LaCo2Sn2 (space group P4/nmm) by r²SCAN => highest spin moment in any atom-centred sphere 1.66 μB
Pt3W5 (space group Cmmm) by r²SCAN => single-crystal elastic constant C11 411 GPa, single-crystal elastic constant C12 256 GPa, single-crystal elastic constant C13 299 GPa, single-crystal elastic constant C22 436 GPa, single-crystal elastic constant C23 247 GPa, single-crystal elastic constant C33 421 GPa
PtIrHfSc (space group F-43m) by r²SCAN => DOS(EF) 0.65 per eV per atom
Cr2SeS2 (space group Immm) by r²SCAN => me*[010] 0.28 m₀, electron m* (∥ a) 7.7 m₀, me* along c 17 m₀
MgRuIrSb (space group F-43m) by r²SCAN => avg. Bader vol. (Mg) 4.9 Å^3, avg. Bader vol. (Ru) 18.6 Å^3, avg. Bader vol. (Ir) 22.1 Å^3, avg. Bader vol. (Sb) 16.5 Å^3
K3TmBi2S6 (space group C2/m) by r2SCAN+rVV10 => potassium 3p occupation number per atom 6.0, normalized first moment of the occupied K 3p projected density of states about the VBM -13.06 eV, thulium 5d occupation number per atom 1.8, bismuth 6s occupation number per atom 2.0, normalized first moment of the occupied Bi 6s projected density of states about the VBM -9.46 eV, bismuth 6p occupation number per atom 2.1
SnFe5 (space group P-3m1) by r²SCAN => reflectance at 450 nm 48 %, reflectance at 550 nm 51 %, reflectance at 633 nm 55 %, reflectance at 650 nm 57 %
SrGe3Cl8 (space group Cm) by r2SCAN+rVV10 => NN Ge–Cl separation 2.27 angstrom, NN Sr–Cl separation 2.82 angstrom
NpPa3N7 (space group Cmcm) by r2SCAN shifted to the HSE06 gap => calculated optical absorption onset relative to Eg 0.17 eV, photon energy hν at the 10 per micron onset of direct absorption 2.88 eV, direct absorption coefficient at 589 nm 0.00 per μm, ideal solar conversion efficiency of a 0.5 micron thick PV cell without phonon-assisted absorption 14.0 %
PtRuMnTa (space group Pmmm) by r²SCAN => avg. Bader vol. (Ta) 12.9 Å^3, avg. Bader vol. (Mn) 10.5 Å^3, avg. Bader vol. (Ru) 16.8 Å^3, avg. Bader vol. (Pt) 19.6 Å^3
K2Ba(CO3)2 (space group R-3m) by r²SCAN => electronic band gap at the r2SCAN level without SOC 3.83 eV
WYBa2O6 (space group C2/m) by HSE => calculated band gap 0.90 eV